Relaxed structures from a DFT study of an O vacancy near the interface of SiO2 on the polar faces of GaN

They can include metastable forms and reference structures, such as a clean host or a free molecule. Learned potentials proposed many of the starting structures, and made any amorphous part.

A reaction's end (FGa79H7N75O72Si33), relaxed in r2SCAN:
267
Lattice="11.4786 0 0 -0.4415 11.4701 0 0.483 -0.349 25.1699" pbc="T T T"
N 2.3 8.885 0.438
N 8.472 7.24 0.514
N 4.607 11.151 0.599
N 9.388 4.219 0.707
N 6.26 4.922 0.744
N 3.231 5.774 0.722
N 0.122 6.513 0.731
N 5.425 8.053 0.686
N 10.719 9.603 0.833
N 7.735 10.388 0.835
N 1.898 0.499 0.856
N 10.325 1.224 0.91
N 7.208 1.962 0.894
N 1.02 3.51 0.855
N 4.124 2.766 0.966
Ga 4.082 9.387 1.212
Ga 3.734 0.924 1.346
Ga 8.025 5.472 1.276
Ga 1.886 7.098 1.271
Ga 10.264 7.776 1.264
Ga 7.212 8.586 1.331
Ga 1.036 10.13 1.334
Ga 6.773 0.149 1.382
Ga 8.987 2.468 1.442
Ga 2.775 4.037 1.443
Ga 11.128 4.774 1.377
Ga 5.009 6.243 1.372
Ga 0.574 1.745 1.505
Ga 5.896 3.227 1.527
Ga 9.463 10.927 1.5
N 1.91 7.091 3.25
N 4.106 9.361 3.214
N 6.772 0.165 3.344
N 3.698 0.937 3.325
N 11.159 4.769 3.332
N 8.076 5.541 3.266
N 5.004 6.301 3.313
N 10.264 7.823 3.253
N 7.208 8.581 3.284
N 1.034 10.115 3.291
N 0.598 1.726 3.422
N 8.969 2.482 3.391
N 5.892 3.237 3.439
N 2.783 4.025 3.374
N 9.432 10.891 3.422
Ga 0.133 6.571 3.91
Ga 5.43 8.095 3.922
Ga 2.366 8.858 3.931
Ga 1.931 0.428 3.961
Ga 10.304 1.216 4.029
Ga 7.212 1.945 4.018
Ga 4.107 2.726 3.997
Ga 1.016 3.521 4.004
Ga 9.388 4.281 3.978
Ga 6.332 5.044 3.987
Ga 3.233 5.822 3.95
Ga 8.524 7.306 3.95
Ga 10.753 9.587 3.961
Ga 7.653 10.36 3.981
Ga 4.563 11.123 3.954
N 1.921 0.438 5.908
N 4.114 2.746 5.942
N 1.021 3.516 5.935
N 9.391 4.285 5.931
N 6.328 5.054 5.936
N 3.252 5.826 5.895
N 0.144 6.578 5.881
N 8.53 7.324 5.919
N 5.45 8.098 5.894
N 2.374 8.869 5.891
N 10.763 9.609 5.917
N 7.661 10.371 5.938
N 4.572 11.135 5.916
N 10.309 1.213 5.97
N 7.208 1.963 5.955
Ga 3.681 0.946 6.54
Ga 2.787 4.05 6.537
Ga 11.169 4.791 6.534
Ga 1.919 7.085 6.52
Ga 6.778 0.178 6.574
Ga 0.614 1.721 6.568
Ga 8.972 2.489 6.57
Ga 5.893 3.265 6.563
Ga 8.078 5.553 6.605
Ga 5.008 6.325 6.582
Ga 10.295 7.841 6.558
Ga 7.206 8.596 6.578
Ga 4.136 9.357 6.568
Ga 1.048 10.135 6.554
Ga 9.435 10.883 6.566
N 6.793 0.189 8.527
N 3.686 0.964 8.48
N 0.636 1.724 8.517
N 8.971 2.481 8.507
N 5.899 3.279 8.512
N 2.78 4.079 8.464
N 11.166 4.786 8.472
N 1.929 7.091 8.457
N 10.289 7.861 8.53
N 7.212 8.607 8.547
N 4.152 9.359 8.536
N 1.064 10.154 8.514
N 9.457 10.89 8.524
N 8.067 5.554 8.575
N 5.021 6.33 8.551
Ga 4.093 2.787 9.046
Ga 10.33 1.232 9.115
Ga 1.036 3.536 9.126
Ga 9.414 4.257 9.148
Ga 0.174 6.564 9.064
Ga 2.361 8.85 9.134
Ga 4.569 11.178 9.114
Ga 1.955 0.456 9.199
Ga 7.203 1.988 9.159
Ga 3.243 5.835 9.185
Ga 8.517 7.335 9.194
Ga 5.473 8.087 9.238
Ga 10.802 9.644 9.164
Ga 7.691 10.392 9.18
Ga 6.294 5.037 9.256
N 4.041 2.833 10.925
N 10.358 1.239 11.035
N 0.177 6.575 10.978
N 7.173 1.986 11.121
N 1.01 3.552 11.064
N 9.403 4.222 11.073
N 3.242 5.865 11.109
N 2.388 8.849 11.066
N 7.748 10.411 11.119
N 4.554 11.203 11.07
N 1.995 0.473 11.205
N 8.527 7.339 11.209
N 10.882 9.619 11.19
N 6.258 5.019 11.279
N 5.491 8.117 11.273
Ga 10.347 7.818 11.46
Ga 4.123 9.418 11.536
Ga 6.796 0.185 11.721
Ga 3.78 1.108 11.711
Ga 0.623 1.765 11.665
Ga 8.976 2.442 11.729
Ga 5.757 3.167 11.719
Ga 11.166 4.818 11.657
Ga 9.538 10.928 11.702
Ga 2.766 4.08 11.761
Ga 8.085 5.481 11.772
Ga 1.9 7.079 11.821
Ga 7.269 8.687 11.936
Ga 1.21 10.145 11.912
Ga 4.929 6.324 11.987
O 4.847 2.018 13.168
H 2.785 4.043 13.281
H 1.688 7.137 13.331
O 11.037 5.345 13.388
O 6.014 11.182 13.419
O 10.022 11.189 13.45
F 0.858 1.858 13.493
O 8.886 1.906 13.485
O 8.345 5.214 13.525
O 2.104 10.092 13.559
O 7.417 8.988 13.74
O 4.779 6.348 13.823
Si 9.543 0.707 14.312
Si 9.738 5.309 14.314
Si 6.844 10.311 14.492
H 11.535 1.537 14.634
Si 4.833 2.296 14.789
O 6.046 3.385 14.968
O 3.212 8.087 15.022
Si 2.597 9.601 15.043
O 8.481 -0.191 15.119
O 3.404 2.907 15.243
Si 3.929 6.64 15.171
O 10.751 1.52 15.32
O 9.841 4.024 15.304
O 9.699 6.631 15.278
O 2.76 5.49 15.359
O 5.037 0.942 15.63
O 5.781 10.027 15.688
O 0.886 3.51 15.821
Si 2.445 4.009 15.931
O 7.422 5.59 16.044
Si 4.378 10.824 15.979
Si 10.846 3.084 16.086
O 1.371 9.599 16.121
Si 6.772 4.091 16.241
Si 8.569 6.719 16.425
O 4.811 6.658 16.577
O 8.184 8.293 16.654
O 7.821 3.021 16.85
O 10.402 9.801 16.873
O 5.607 4.297 17.35
Si 0.445 9.565 17.434
O 2.704 4.008 17.503
Si 8.944 9.457 17.509
O 10.305 2.917 17.599
O 4.041 10.691 17.56
O 7.973 10.734 17.754
Si 5.286 5.798 17.891
O 9.157 6.255 17.867
Si 8.753 2.942 18.176
O 0.558 8.151 18.253
O 0.874 10.774 18.454
O 6.642 6.264 18.705
Si 2.737 4.78 18.904
O 8.492 1.586 18.982
O 4.081 5.695 18.965
O 9.33 8.993 19.019
Si 4.755 -0.252 19.059
Si 7.896 0.087 19.066
O 1.445 5.742 19.06
Si 8.175 5.8 19.081
O 6.311 0.128 19.174
O 8.385 4.183 19.16
O 3.928 1.125 19.291
Si 0.993 7.226 19.523
Si 1.105 -0.24 20.01
O 2.758 3.58 19.967
O 3.909 10.012 20.073
O 2.282 7.9 20.229
O 1.602 1.269 20.338
Si 3.051 2.035 20.314
Si 9.385 9.95 20.339
O 10.573 11.047 20.34
O 8.023 10.811 20.394
O 8.64 6.482 20.464
O 11.251 7.019 20.593
Si 2.767 9.268 20.946
O 1.481 10.251 20.999
Si 9.809 7.252 21.287
O 9.56 8.841 21.478
O 3.918 2.178 21.669
O 5.346 0.052 22.33
O 3.189 8.889 22.47
Si 4.83 1.492 22.8
O 9.684 6.708 22.835
O 5.741 8.982 23.393
O 6.056 2.259 23.544
O 4.919 4.479 23.516
O 1.065 7.686 23.548
O 9.781 2.241 23.627
O 8.373 4.421 23.633
O 11.088 4.583 23.55
O 2.334 5.095 23.559
O 1.135 1.226 23.738
O 6.997 6.587 23.654
O 7.806 -0.23 23.792
O 4.305 6.929 23.803
Si 2.255 8.722 23.8
O 8.36 8.655 23.81
Ga 5.618 10.722 23.77
O 9.933 10.676 23.812
Ga 0.757 5.919 23.942
Si 8.554 7.068 23.94
O 1.65 10.239 23.866
O 3.714 1.06 23.965
Ga 6.611 4.023 23.963
Ga 10.871 0.916 24.108
Si 9.801 3.781 24.053
Si 3.787 5.412 24.095
Si 5.757 7.585 24.084
Si 8.468 10.19 24.233
Si 2.322 0.312 24.269
H 7.669 1.583 25.038
H 1.508 3.111 25.001
H 11.147 9.371 24.986
H 4.682 2.446 25.121

A reaction's end (FGa79H7N75O72Si33), relaxed in r2SCAN:
267
Lattice="11.4786 0 0 -0.4415 11.4701 0 0.483 -0.349 25.1699" pbc="T T T"
N 2.303 8.875 0.438
N 8.466 7.232 0.518
N 4.603 11.143 0.592
N 9.389 4.21 0.7
N 6.259 4.912 0.74
N 3.23 5.762 0.715
N 0.122 6.505 0.721
N 5.42 8.045 0.681
N 1.02 3.5 0.849
N 10.718 9.593 0.827
N 7.732 10.383 0.834
N 1.897 0.491 0.851
N 10.325 1.215 0.905
N 7.207 1.955 0.887
N 4.121 2.755 0.962
Ga 4.081 9.378 1.214
Ga 3.731 0.915 1.346
Ga 8.024 5.46 1.273
Ga 1.886 7.087 1.268
Ga 10.263 7.765 1.26
Ga 7.207 8.579 1.329
Ga 1.034 10.121 1.329
Ga 6.769 0.144 1.377
Ga 8.986 2.459 1.436
Ga 2.773 4.027 1.441
Ga 11.129 4.766 1.369
Ga 5.007 6.233 1.368
Ga 0.573 1.736 1.502
Ga 5.893 3.217 1.522
Ga 9.463 10.918 1.495
N 1.911 7.078 3.243
N 10.265 7.809 3.246
N 4.105 9.35 3.209
N 6.769 0.155 3.334
N 3.696 0.925 3.322
N 11.161 4.756 3.325
N 8.075 5.528 3.259
N 5.002 6.288 3.306
N 7.206 8.569 3.276
N 1.035 10.104 3.284
N 0.599 1.714 3.419
N 8.967 2.471 3.385
N 5.888 3.224 3.432
N 2.782 4.012 3.371
N 9.433 10.879 3.416
Ga 3.232 5.809 3.948
Ga 0.136 6.558 3.907
Ga 8.523 7.294 3.941
Ga 5.429 8.082 3.918
Ga 2.365 8.845 3.926
Ga 1.931 0.414 3.961
Ga 10.304 1.205 4.022
Ga 7.209 1.932 4.01
Ga 4.105 2.713 3.997
Ga 1.016 3.509 4.002
Ga 9.39 4.271 3.969
Ga 6.331 5.031 3.981
Ga 10.755 9.573 3.952
Ga 7.649 10.349 3.969
Ga 4.562 11.112 3.951
N 1.923 0.421 5.911
N 7.203 1.949 5.944
N 4.111 2.728 5.943
N 1.021 3.5 5.935
N 9.394 4.276 5.919
N 6.328 5.038 5.926
N 3.251 5.808 5.891
N 0.149 6.562 5.876
N 8.529 7.31 5.905
N 5.449 8.082 5.881
N 2.374 8.854 5.88
N 10.767 9.592 5.905
N 7.656 10.358 5.919
N 4.572 11.122 5.908
N 10.311 1.202 5.964
Ga 3.687 0.926 6.546
Ga 8.966 2.482 6.549
Ga 2.788 4.034 6.538
Ga 11.169 4.777 6.531
Ga 1.925 7.074 6.522
Ga 10.295 7.823 6.544
Ga 9.431 10.863 6.538
Ga 6.776 0.163 6.571
Ga 0.617 1.704 6.562
Ga 5.892 3.252 6.559
Ga 8.076 5.54 6.595
Ga 5.009 6.31 6.576
Ga 7.205 8.582 6.567
Ga 4.137 9.342 6.564
Ga 1.051 10.113 6.553
N 6.793 0.173 8.519
N 3.694 0.938 8.492
N 0.637 1.704 8.527
N 8.961 2.481 8.48
N 5.895 3.265 8.507
N 2.777 4.054 8.47
N 11.169 4.77 8.474
N 5.022 6.309 8.533
N 1.942 7.08 8.456
N 10.291 7.838 8.51
N 7.216 8.593 8.524
N 4.155 9.342 8.511
N 1.067 10.127 8.517
N 9.452 10.868 8.486
N 8.068 5.535 8.561
Ga 10.297 1.209 9.049
Ga 4.098 2.765 9.047
Ga 7.202 1.973 9.148
Ga 1.034 3.526 9.118
Ga 9.411 4.246 9.148
Ga 0.185 6.556 9.053
Ga 10.788 9.623 9.14
Ga 4.578 11.131 9.144
Ga 1.966 0.42 9.172
Ga 3.252 5.817 9.178
Ga 8.514 7.318 9.173
Ga 5.466 8.076 9.235
Ga 2.393 8.837 9.169
Ga 7.693 10.374 9.164
Ga 6.296 5.027 9.251
N 4.047 2.809 10.932
N 10.312 1.22 10.96
N 0.194 6.562 10.965
N 7.184 1.983 11.103
N 0.997 3.514 11.098
N 9.409 4.212 11.074
N 3.25 5.822 11.103
N 2.413 8.845 11.08
N 10.838 9.599 11.146
N 7.759 10.4 11.104
N 4.572 11.167 11.076
N 8.535 7.312 11.179
N 5.51 8.076 11.189
N 1.989 0.444 11.265
N 6.269 5.002 11.281
Ga 10.344 7.791 11.438
Ga 0.574 1.701 11.466
Ga 6.803 0.177 11.695
Ga 3.823 1.073 11.674
Ga 8.972 2.435 11.74
Ga 5.777 3.157 11.713
Ga 11.157 4.822 11.665
Ga 9.536 10.929 11.718
Ga 2.779 4.054 11.771
Ga 8.093 5.472 11.782
Ga 1.926 7.073 11.799
Ga 4.159 9.374 11.819
Ga 4.947 6.338 11.949
Ga 7.251 8.653 11.864
Ga 1.141 10.066 11.861
O 4.892 2.051 13.197
O 10.719 -0.06 13.344
H 2.74 3.953 13.293
H 1.752 7.025 13.315
H 4.212 9.386 13.345
O 11.056 5.412 13.376
O 6.648 -0.097 13.457
O 8.985 1.931 13.486
O 8.378 5.271 13.541
O 7.41 8.988 13.662
O 1.459 9.789 13.666
O 4.74 6.405 13.796
Si 9.753 0.792 14.346
Si 9.776 5.351 14.333
Si 7.005 10.363 14.408
Si 4.936 2.415 14.789
O 6.1 3.548 14.923
Si 2.19 9.323 14.971
O 8.291 11.168 15.016
O 3.114 8.047 15.132
Si 3.919 6.613 15.163
F 3.384 10.63 15.161
O 3.479 2.89 15.299
O 9.913 4.08 15.311
O 2.781 5.448 15.35
O 9.739 6.692 15.288
O 10.631 1.525 15.505
O 5.318 1.138 15.73
O 5.93 10.115 15.653
O 0.924 3.453 15.755
Si 2.447 3.974 15.937
Si 10.862 3.032 16.063
O 7.454 5.685 16.058
Si 4.75 11.071 16.108
Si 6.83 4.18 16.235
O 1.39 9.576 16.312
Si 8.608 6.803 16.43
O 4.815 6.683 16.553
O 8.195 8.375 16.644
O 7.866 3.097 16.835
O 10.391 9.88 16.924
O 5.644 4.343 17.336
O 2.668 4.022 17.517
Si 8.911 9.549 17.519
O 10.365 3.071 17.63
Si 0.382 9.598 17.564
O 4.18 10.771 17.558
O 7.916 10.811 17.766
Si 5.295 5.835 17.878
O 9.166 6.36 17.89
Si 8.816 3.034 18.16
O 0.469 8.176 18.349
O 0.864 10.808 18.542
O 6.634 6.329 18.7
Si 2.735 4.812 18.906
O 4.078 5.73 18.936
O 8.534 1.671 18.969
O 9.292 9.088 19.035
Si 4.789 -0.195 19.111
Si 7.917 0.191 19.096
O 8.383 4.258 19.146
O 1.451 5.779 19.096
Si 8.17 5.869 19.079
O 6.325 0.246 19.242
O 3.89 1.135 19.297
Si 0.973 7.243 19.586
O 2.789 3.624 19.983
O 3.928 10.021 20.049
Si 1.111 -0.181 20.092
Si 3.049 2.077 20.334
O 2.259 7.959 20.252
O 1.589 1.338 20.382
Si 9.375 10.005 20.379
O 8.04 10.908 20.421
O 10.589 11.073 20.436
O 8.617 6.537 20.476
O 11.245 7.017 20.66
Si 2.787 9.309 20.968
O 1.545 10.342 21.059
Si 9.79 7.276 21.313
O 9.541 8.868 21.491
O 3.943 2.194 21.669
O 5.346 0.048 22.323
O 3.216 8.909 22.481
Si 4.837 1.488 22.803
O 9.675 6.715 22.851
O 5.739 8.971 23.386
O 4.923 4.474 23.507
O 11.085 4.58 23.539
O 1.093 7.67 23.53
O 9.784 2.235 23.618
O 6.06 2.25 23.551
O 8.373 4.415 23.627
O 2.336 5.074 23.553
O 1.133 1.208 23.725
O 6.988 6.576 23.656
O 7.799 -0.239 23.787
O 4.295 6.921 23.797
O 8.343 8.647 23.817
Si 2.27 8.713 23.805
Ga 5.611 10.711 23.768
O 9.925 10.668 23.809
Ga 0.761 5.908 23.933
O 1.647 10.223 23.875
O 3.71 1.05 23.953
Si 9.802 3.775 24.045
Ga 6.613 4.018 23.963
Si 8.541 7.062 23.952
Ga 10.869 0.907 24.104
Si 3.786 5.399 24.09
Si 5.749 7.577 24.081
Si 8.46 10.183 24.234
Si 2.32 0.299 24.264
H 7.666 1.576 25.031
H 1.51 3.101 24.995
H 11.148 9.361 24.98
H 4.679 2.435 25.117

A reaction's end (FGa79H7N75O72Si33), relaxed in HSE06:
267
Lattice="11.4786 0 0 -0.4415 11.4701 0 0.483 -0.349 25.1699" pbc="T T T"
N 2.31 8.877 0.447
N 8.472 7.231 0.518
N 4.608 11.145 0.61
N 9.395 4.21 0.71
N 6.261 4.909 0.748
N 3.236 5.762 0.722
N 0.13 6.504 0.732
N 5.426 8.045 0.694
N 10.723 9.593 0.836
N 1.903 0.488 0.861
N 10.327 1.216 0.915
N 7.213 1.954 0.904
N 1.024 3.496 0.86
N 7.735 10.382 0.856
N 4.127 2.75 0.971
Ga 4.086 9.379 1.218
Ga 8.027 5.46 1.269
Ga 1.893 7.089 1.269
Ga 10.269 7.764 1.261
Ga 7.214 8.576 1.33
Ga 1.04 10.118 1.329
Ga 6.772 0.142 1.39
Ga 3.734 0.912 1.356
Ga 8.992 2.459 1.444
Ga 2.779 4.024 1.438
Ga 11.136 4.765 1.373
Ga 5.013 6.233 1.369
Ga 0.577 1.732 1.506
Ga 5.896 3.215 1.527
Ga 9.469 10.918 1.501
N 1.916 7.078 3.247
N 10.27 7.807 3.249
N 4.111 9.348 3.216
N 6.775 0.15 3.349
N 3.699 0.92 3.334
N 11.165 4.753 3.33
N 8.081 5.525 3.257
N 5.008 6.287 3.308
N 7.212 8.566 3.281
N 1.04 10.101 3.287
N 0.602 1.708 3.425
N 8.974 2.466 3.394
N 5.893 3.221 3.439
N 2.786 4.009 3.371
N 9.439 10.876 3.422
Ga 3.236 5.806 3.939
Ga 0.14 6.556 3.902
Ga 8.528 7.289 3.939
Ga 5.435 8.081 3.917
Ga 2.369 8.846 3.925
Ga 1.931 0.408 3.965
Ga 10.309 1.198 4.029
Ga 7.215 1.93 4.011
Ga 4.107 2.71 3.994
Ga 1.02 3.504 3.999
Ga 9.393 4.269 3.967
Ga 6.337 5.03 3.976
Ga 10.761 9.571 3.95
Ga 7.659 10.344 3.974
Ga 4.567 11.108 3.955
N 1.921 0.413 5.919
N 7.21 1.945 5.948
N 4.111 2.725 5.941
N 1.023 3.493 5.932
N 9.395 4.269 5.918
N 6.335 5.035 5.921
N 3.255 5.802 5.881
N 0.153 6.558 5.873
N 8.534 7.303 5.902
N 5.456 8.081 5.884
N 2.378 8.858 5.881
N 10.772 9.587 5.902
N 7.67 10.351 5.929
N 4.578 11.118 5.915
N 10.317 1.189 5.977
Ga 3.686 0.923 6.535
Ga 8.976 2.476 6.547
Ga 5.893 3.248 6.541
Ga 2.787 4.033 6.528
Ga 11.17 4.771 6.517
Ga 1.933 7.073 6.501
Ga 10.297 7.823 6.539
Ga 6.789 0.155 6.56
Ga 0.621 1.701 6.568
Ga 8.082 5.537 6.594
Ga 5.012 6.305 6.558
Ga 7.216 8.573 6.564
Ga 4.14 9.337 6.561
Ga 1.045 10.106 6.563
Ga 9.447 10.848 6.558
N 1.955 7.083 8.427
N 6.812 0.166 8.514
N 3.688 0.932 8.48
N 0.64 1.704 8.54
N 8.973 2.469 8.482
N 5.89 3.259 8.488
N 2.77 4.056 8.462
N 11.163 4.761 8.458
N 5.023 6.303 8.514
N 10.294 7.835 8.494
N 7.233 8.581 8.525
N 4.161 9.339 8.52
N 1.052 10.117 8.53
N 9.478 10.84 8.516
N 8.069 5.532 8.562
Ga 4.09 2.762 9.024
Ga 0.189 6.561 9.001
Ga 10.305 1.188 9.057
Ga 7.203 1.979 9.113
Ga 1.027 3.534 9.113
Ga 9.409 4.241 9.134
Ga 2.377 8.834 9.149
Ga 4.586 11.146 9.102
Ga 1.963 0.406 9.177
Ga 6.29 5.02 9.228
Ga 3.252 5.82 9.158
Ga 8.545 7.313 9.194
Ga 5.488 8.057 9.204
Ga 10.801 9.572 9.225
Ga 7.712 10.357 9.155
N 4.027 2.806 10.903
N 0.243 6.553 10.871
N 10.323 1.192 10.974
N 4.594 11.19 11.047
N 7.177 1.994 11.07
N 0.968 3.535 11.121
N 9.396 4.207 11.077
N 3.257 5.828 11.082
N 2.404 8.853 11.075
N 7.773 10.39 11.112
N 1.984 0.443 11.244
N 6.237 4.986 11.243
N 8.546 7.299 11.18
N 5.523 8.064 11.176
N 10.861 9.508 11.255
Ga 0.585 1.707 11.442
Ga 6.846 0.19 11.587
Ga 11.133 4.884 11.598
Ga 4.16 9.364 11.583
Ga 3.796 1.078 11.666
Ga 8.974 2.421 11.71
Ga 5.75 3.149 11.686
Ga 2.777 4.064 11.747
Ga 8.046 5.469 11.743
Ga 10.383 7.638 11.661
Ga 9.572 10.883 11.743
Ga 1.924 7.065 11.762
Ga 7.272 8.633 11.863
Ga 4.937 6.323 11.957
Ga 1.172 10.075 11.981
O 10.638 6.007 13.081
O 4.839 2.01 13.151
H 2.752 3.963 13.272
H 1.67 7.057 13.277
O 6.602 -0.14 13.439
O 10.66 -0.079 13.388
O 8.851 1.848 13.426
F 4.37 9.635 13.361
H 5.259 10.935 13.44
O 8.166 5.286 13.529
O 7.399 9.002 13.665
O 1.767 10.067 13.707
O 4.716 6.412 13.786
Si 9.58 5.529 14.236
Si 9.677 0.797 14.333
Si 6.969 10.284 14.528
Si 4.811 2.297 14.777
O 5.996 3.411 14.958
O 10.053 4.173 14.953
O 8.2 11.199 15.02
Si 3.863 6.655 15.142
O 3.044 8.041 15.081
Si 2.51 9.582 15.072
O 3.397 2.883 15.268
O 2.759 5.449 15.304
O 9.558 6.752 15.294
O 10.524 1.614 15.446
O 5.013 0.906 15.553
O 5.812 10.09 15.632
O 0.898 3.478 15.675
Si 10.819 3.135 15.922
Si 2.411 3.995 15.909
O 7.331 5.679 16.042
Si 4.356 10.8 15.979
Si 6.711 4.162 16.21
O 1.396 9.634 16.259
O 4.759 6.681 16.543
Si 8.449 6.82 16.453
O 8.093 8.399 16.681
O 7.832 3.148 16.76
O 10.377 9.809 16.879
O 5.56 4.334 17.334
O 10.291 3.265 17.466
O 2.576 4.058 17.492
Si 8.913 9.541 17.52
Si 0.401 9.587 17.493
O 4.128 10.715 17.575
O 7.952 10.825 17.73
Si 5.223 5.836 17.866
O 9.061 6.359 17.875
Si 8.781 3.089 18.078
O 0.494 8.165 18.294
O 0.79 10.793 18.525
O 6.561 6.313 18.702
O 8.562 1.697 18.849
Si 2.677 4.807 18.901
O 4.011 5.733 18.924
Si 7.923 0.224 19.027
O 9.298 9.106 19.036
Si 4.801 -0.217 19.075
O 8.323 4.253 19.119
O 1.401 5.768 19.149
Si 8.095 5.861 19.081
O 6.336 0.259 19.188
O 3.907 1.116 19.304
Si 0.951 7.265 19.565
O 2.783 3.597 19.947
Si 1.104 -0.196 20.071
O 3.97 10.02 20.071
O 2.242 7.969 20.237
O 1.583 1.327 20.349
Si 3.047 2.055 20.313
Si 9.357 10.033 20.371
O 8.056 10.98 20.368
O 8.575 6.528 20.463
O 10.601 11.052 20.488
O 11.196 7.095 20.625
Si 2.802 9.31 20.946
O 1.572 10.353 21.03
Si 9.738 7.304 21.286
O 9.431 8.882 21.483
O 3.918 2.187 21.668
O 5.351 0.066 22.346
O 3.206 8.897 22.467
Si 4.821 1.5 22.802
O 9.645 6.734 22.824
O 5.73 8.982 23.414
O 4.937 4.514 23.5
O 9.798 2.247 23.629
O 6.033 2.273 23.557
O 8.375 4.422 23.649
O 11.075 4.606 23.554
O 2.345 5.078 23.568
O 1.1 7.672 23.555
O 6.982 6.584 23.666
O 7.802 -0.234 23.821
O 1.133 1.202 23.753
O 4.289 6.94 23.822
O 8.329 8.65 23.849
Si 2.283 8.711 23.801
Ga 5.615 10.724 23.779
O 9.921 10.666 23.841
Ga 0.774 5.912 23.941
Si 8.536 7.065 23.95
O 1.67 10.223 23.884
O 3.707 1.059 23.964
Ga 6.612 4.027 23.964
Ga 10.867 0.907 24.109
Si 9.805 3.785 24.056
Si 3.793 5.413 24.096
Si 5.749 7.585 24.095
Si 2.327 0.298 24.275
Si 8.458 10.183 24.259
H 1.513 3.091 25.008
H 11.15 9.363 24.992
H 7.673 1.57 25.05
H 4.691 2.417 25.127
